Compound & Case & Theory & Remark & Shortest Cu–O bond length [angstrom] & Largest bond length d(Cu–O) [angstrom] \\
\hline
pristine Cu2O (111) facet & surface Cu atom (bonded to 2 O; 0.7 Å below the adsorbate-free surface's top heavy atom) beside reacted SiHMe3 (split into C3H9Si (on O) and OH (with O from the slab, with no bond to the surface)), adsorbed at a surface density of 0.81 × 10¹⁴ per cm² & r2SCAN+rVV10 & another termination may be more stable; the surface is metastable, as it has a lower form; includes a rearrangement of the slab; other products may be lower & 1.84 & 1.90 \\